Calculated properties

With ωB97M-V//r2SCAN+rVV10, we obtain for the ligand transfer F* + SiCl3(CH3) → Cl* + SiFCl2(CH3), which hands Cl to a top In atom (originally bonded to 3 O and 3 F) on fluorinated In2O3(111) surface of the bixbyite phase at a F coverage of 3.4 nm⁻² (1.78 nm² supercell) (remark: r2SCAN+rVV10 missed its lab check on barriers; the reagent may bind far more strongly at the surface's O) an activation barrier (from the adsorbed state) of 0.77 eV and an overall barrier (largest rise from any state to a later one, desorption included) of 0.77 eV. Calculations on the reaction Si2H6(g) + H* → Si2H5* + H2(g) (exchange with a surface group; the molecule's Si atom gives one of its own H atoms to the leaving group, and takes the surface's) at a surface Ge atom on H-terminated Ge(001)-(2×1) (2.56 nm² supercell) with rev-vdW-DF2//r2SCAN+rVV10 (remark: not checked against measurements) yield an activation barrier (from the adsorbed state) of 2.09 eV, a transition-state energy (relative to the separated reactants) of 1.74 eV, a reverse barrier (from the adsorbed products) of 2.28 eV and an overall barrier (largest rise from any state to a later one, desorption included) of 2.09 eV. Calculations on the etch step (*O)3Si(OH) + H2O(g) → (*O)2Si(OH)2 + *OH (H2O breaking the Si-O back bond) on α-cristobalite SiO2(101) surface with 4.9 NH2 groups per nm² (cell area 1.63 nm²) with r2SCAN+rVV10 (remark: this method missed its lab check on barriers; a higher saddle may lie on the way; the surface is metastable, as it has a lower form) yield an activation barrier (from the adsorbed state) of 1.73 eV, a transition-state energy (relative to the separated reactants) of 1.15 eV and a reverse barrier of 1.29 eV. With HSE06-D3(BJ)//r2SCAN+rVV10, we obtain for the ligand transfer F* + AlCl(CH3)2 → Cl* + AlF(CH3)2, which hands Cl to a top Ga atom (originally bonded to 3 F and 2 O) on fluorinated β-Ga2O3(010), with 11.6 F per nm² (1.37 nm² cell) (remark: r2SCAN+rVV10 missed its lab check on barriers; a higher saddle may lie on the way; a lower path may exist; the surface is metastable, as it has a lower form) an activation barrier (from the adsorbed state) of 0.45 eV, a transition-state energy (relative to the separated reactants) of -1.82 eV and a reverse barrier (from the adsorbed products) of 0.34 eV. Calculations on the etch step (*As)2(*AsH)GaBr → the surface without it + GaBr(g) (GaBr leaving; once the site has reacted with 1 HBr) on adsorbate-free GaAs(110) (cell area 1.35 nm²) with rev-vdW-DF2//r2SCAN+rVV10 (remark: not checked against measurements; a spin crossing wasn't calculated; a structure isn't fully relaxed; it's only for a move to another site; the saddle may be that of another motion) yield an activation barrier of 2.24 eV and a reverse barrier (from the adsorbed products) of 0.99 eV. Calculations on the reaction In(CH3)3(g) → In(CH3)2* + CH3* (dissociative adsorption) at the two atoms of one dimer (bare Si and bare Si) on otherwise H-covered Si(001)-2×1 (2.36 nm² cell) with r2SCAN+rVV10 (remark: this method missed its lab check on barriers; no saddle was found; the barrier from the intact adsorbed state is unknown) yield an activation barrier (from the start of the path) of 0.00 eV. Calculations on the reaction AsH3(g) → AsH2* + H* (dissociative adsorption; AsH2 goes to the Ga atom and H to the N atom) at two top atoms that face each other across a trough (bare Ga and bare N) on clean GaN(10-10) (1.32 nm² cell) with RPBE//r2SCAN+rVV10 (remark: r2SCAN+rVV10 missed its lab check on barriers) yield an activation barrier (from the adsorbed state) of 0.25 eV, a transition-state energy (relative to the separated reactants) of 0.01 eV and a reverse barrier of 1.41 eV. With RPBE//r2SCAN+rVV10, we obtain for the reaction N2H4(g) → N2H3* + H* (dissociative adsorption; N2H3 goes to the In atom and H to the N atom) at two top atoms that face each other across a trough (bare In and bare N) on clean (10-10)-oriented InN surface (1.61 nm² supercell) (remark: r2SCAN+rVV10 missed its lab check on barriers) an activation barrier (from the adsorbed state) of 0.14 eV, a transition-state energy (relative to the separated reactants) of -0.89 eV and a reverse barrier of 0.66 eV. Calculations on the etch step (*N)2(*NH)SiH + HF(g) + H2O(g) → (*N)2(*NH)SiF + H2(g) + H2O(g) (HF replacing H, with H2O as the proton's relay) on β-Si3N4(0001) with a mixed termination of 6.0 NH2 nm⁻² and 6.0 NH nm⁻² (cell area 1.50 nm²) with HSE06-D3(BJ)//r2SCAN+rVV10 with a ωB97M-V cluster correction (remark: r2SCAN+rVV10 missed its lab check on barriers; a higher saddle may lie on the way) yield an activation barrier (from the adsorbed state) of 2.29 eV. Calculations on the reaction Ge-Se + HF → Ge-F + H-Se of one molecule with one Ge-Se bond in GeSe in non-crystalline form (for a representative 2.37 Å Ge–Se bond, attacked Ge coordinated by 2 Se and 2 Ge, leaving Se by 2 Ge, Ge–Se–Ge angle 107°) with r2SCAN+rVV10 (remark: barely checked against measurements; a learned potential made the glass; other bonds change too; probably about 0.2 eV too low, to judge by coupled cluster on molecules) yield an activation barrier (from the molecule's lowest state beside the bond) of 0.79 eV. Calculations on the reaction SiH3* → SiH2* + H* (decomposition of an adsorbed fragment; the group's H moves to a surface Al atom that is two bonds from its site, and its Si atom bonds to a surface As atom that is three or more bonds from its site) at two bonded surface atoms (Al-SiH3 and As-H) on (110) surface of AlAs, otherwise clean (cell area 1.36 nm²) with r2SCAN+rVV10 (remark: this method missed its lab check on barriers) yield an activation barrier of 0.85 eV and a reverse barrier of 0.81 eV. With rev-vdW-DF2//r2SCAN+rVV10, we obtain for the etch step (*Si)GeF3 + HF(g) → *SiH + GeF4(g) (HF breaking the last Ge-Si back bond; once the site has reacted with 2 HF) on H-terminated Si0.5Ge0.5(100)-(2×1) with one H per dimer atom (Ge center with bond distances of 1.73, 1.75 and 1.75 Å to F and 2.39 Å to Si before reaction, 2.39 Å bond cleaved, 1.22 nm² simulation cell) (remark: r2SCAN+rVV10 missed its lab check on barriers; one random arrangement of the alloy) an activation barrier (from the adsorbed state) of 2.06 eV and a transition-state energy (relative to the separated reactants) of 1.65 eV. With HSE06-D3(BJ)//r2SCAN+rVV10, we obtain for the reaction TiCl4 → TiCl3* + Cl* (dissociative adsorption) on bare MgO(100) (1.41 nm² cell) (remark: r2SCAN+rVV10 missed its lab check on barriers; the saddle covers only part of the step) an activation barrier (from the adsorbed state) of 1.07 eV and a transition-state energy (relative to the separated reactants) of -1.77 eV. Calculations on the reaction GeH4(g) → GeH3* + H* (dissociative adsorption; GeH3 goes to the In atom and H to the P atom) at two bonded surface atoms (bare In and bare P) on clean (110)-oriented InP surface (1.47 nm² supercell) with RPBE//r2SCAN+rVV10 (remark: r2SCAN+rVV10 missed its lab check on barriers) yield an activation barrier (from the adsorbed state) of 1.28 eV, a transition-state energy (relative to the separated reactants) of 1.38 eV, a reverse barrier of 1.24 eV and an overall barrier (largest rise from any state to a later one) of 1.38 eV. Calculations on the reaction O-H* + SiH2(NEt2)2 → O-SiH2(NEt2)* + HNEt2 (first ligand exchange) on hydroxylated monoclinic HfO2(-111), with 2.3 terminal OH, 2.3 bridging OH and 2.3 H2O per nm² (1.31 nm² cell) with ωB97M-V//r2SCAN+rVV10 (remark: r2SCAN+rVV10 missed its lab check on barriers; a lower path may exist; other bonds change too) yield an activation barrier (from the adsorbed state) of 1.24 eV, a transition-state energy (relative to the separated reactants) of 0.10 eV, a reverse barrier (from an intermediate) of 1.54 eV and an overall barrier (largest rise from any state to a later one, desorption included) of 1.24 eV. With HSE06-D3(BJ)//r2SCAN+rVV10, we obtain for the reaction OH* + EtOH → OEt* + H2O (surface group's replacement) on hydroxylated rutile-phase SnO2(110) bearing 4.7 terminal and 4.7 bridging OH groups per nm² (1.29 nm² supercell) (remark: not checked against measurements; a lower path may exist; sensitive to the slab's thickness) an activation barrier (from the adsorbed state) of 0.96 eV, a transition-state energy (relative to the separated reactants) of 0.21 eV and a reverse barrier (from the adsorbed products) of 0.77 eV. Calculations on the reaction O-H* + Hf(NMe2)4 → O-Hf(NMe2)3* + HNMe2 (first ligand exchange) on wurtzite ZnO(10-10) surface, hydroxylated to 3.0 terminal OH nm⁻² and 3.0 bridging OH nm⁻², with 3.0 H2O nm⁻² (1.34 nm² supercell) with RPBE//r2SCAN+rVV10 (remark: r2SCAN+rVV10 missed its lab check on barriers; a barrierless path may exist) yield an activation barrier (from the adsorbed state) of -0.04 eV, a transition-state energy (relative to the separated reactants) of 0.92 eV and a reverse barrier (from the adsorbed products) of 0.34 eV. With RPBE//r2SCAN+rVV10, we obtain for the reaction CH3* + H* → CH4(g) (recombinative desorption) at two neighbouring top atoms (Ga-CH3 and Ga-H) on otherwise H-covered Al0.5Ga0.5N(0001) (H on three top atoms in four, 1.02 nm² cell) (remark: r2SCAN+rVV10 missed its lab check on barriers; one random arrangement of the alloy) an activation barrier of 2.23 eV and a reverse barrier (from the adsorbed products) of 0.57 eV. With HSE06-D3(BJ)//r2SCAN+rVV10, we obtain for the ligand transfer F* + BCl3 → Cl* + BFCl2, which hands Cl to a top Ba atom (originally bonded to 7 F) on (111)-oriented BaF2 surface (1.48 nm² supercell) (remark: r2SCAN+rVV10 missed its lab check on barriers; a lower path may exist; the saddle may be that of another motion) an activation barrier (from the adsorbed state) of 0.44 eV, a transition-state energy (relative to the separated reactants) of -1.34 eV and a reverse barrier (from an intermediate) of 0.09 eV. Calculations on the ligand transfer F* + TiCl4 → Cl* + TiFCl3, which hands Cl to a top Al atom (originally bonded to 5 F) on amorphous AlF3 (1.39 nm² cell) with rev-vdW-DF2//r2SCAN+rVV10 (remark: r2SCAN+rVV10 missed its lab check on barriers; a lower path may exist; one site of one small amorphous model; the barrier may be largely the molecule's release from another site) yield an activation barrier (from the adsorbed state) of 0.71 eV, a transition-state energy (relative to the separated reactants) of 0.06 eV, a reverse barrier (from the adsorbed products) of 0.69 eV and an overall barrier (largest rise from any state to a later one, desorption included) of 0.77 eV. Calculations on the reaction Ti(NMe2)3* → Ti(NMe2)2* + NMe2* (further dissociation; following Ti(NMe2)4 → Ti(NMe2)3* + NMe2*; the grafted Ti is bonded to three Co of the surface) on bare Co(0001) (0.84 nm² cell) with rev-vdW-DF2//r2SCAN+rVV10 (remark: not checked against measurements) yield an activation barrier of 1.25 eV and a reverse barrier of 0.21 eV. Calculations on the ligand transfer F* + SiCl4 → Cl* + SiFCl3, which hands Cl to a top Ga atom (originally bonded to 5 F; already with 1 Cl in place of as many F) on fivefold-coordinated site on GaF3(01-12) (2.01 nm² supercell) with rev-vdW-DF2//r2SCAN+rVV10 (remark: r2SCAN+rVV10 missed its lab check on barriers; a higher saddle may lie on the way; other bonds change too; the saddle covers only a later part of the step) yield an activation barrier (from the start of the path) of 0.01 eV and a transition-state energy (relative to the separated reactants) of -0.47 eV. Calculations on the ligand transfer F* + SiCl(CH3)3 → Cl* + SiF(CH3)3, which hands Cl to a top In atom (originally bonded to 6 F) on (01-12)-oriented InF3 surface (1.17 nm² supercell) with HSE06-D3(BJ)//r2SCAN+rVV10 (remark: r2SCAN+rVV10 missed its lab check on barriers) yield an activation barrier (from the adsorbed state) of 0.26 eV, a transition-state energy (relative to the separated reactants) of -0.18 eV and a reverse barrier (from the adsorbed products) of 1.13 eV. Calculations on the reaction O-TiI3* + H2O → O-TiI2(OH)* + HI (co-reactant's ligand exchange; following O-H* + TiI4 → O-TiI3* + HI; the grafted Ti is bonded to one O and one OH of the surface) on hydroxylated anatase TiO2(001) (4.7 terminal OH nm⁻²) (1.28 nm² supercell) with rev-vdW-DF2//r2SCAN+rVV10 (remark: r2SCAN+rVV10 missed its lab check on barriers; a higher saddle may lie on the way; the barrier may be largely the molecule's release from another site; the saddle covers only part of the step) yield an activation barrier (from the adsorbed state) of 0.87 eV, a transition-state energy (relative to the separated reactants) of 0.04 eV, a reverse barrier (from an intermediate) of 0.53 eV and an overall barrier (largest rise from any state to a later one, desorption included) of 0.87 eV.